Calculated properties

Crystal & Case & Method & Remark & Result \\
\hline
α-cristobalite SiO₂(101) surface with 4.9 single silanol groups per nm² & band of the rock of CH3 bonded to C (mixed with the rock of CH3 bonded to N; the highest in wavenumber of 3 such; 5 modes per cell) at the reacting site after the step O-H* + Hf(NEtMe)4 → O-Hf(NEtMe)3* + HNEtMe, simulation cell of 1.6 nm² & rev-vdW-DF2 & such values missed their lab check in r2SCAN+rVV10; the product may have lower forms & intensity-weighted mean harmonic frequency 1043 cm-1 \\
H-passivated Si(100)-2×1 surface made up of H–Si–Si–H dimers & band of the symmetric Al-C stretch of CH3 bonded to Al (mixed with the rock of CH3 bonded to Al; one mode per cell) at the reacting site after the step Si-H* + AlMe3 → Si-AlMe2* + CH4, simulation cell of 1.2 nm² & rev-vdW-DF2 & the product may have lower forms & ω_harm 563 cm-1 \\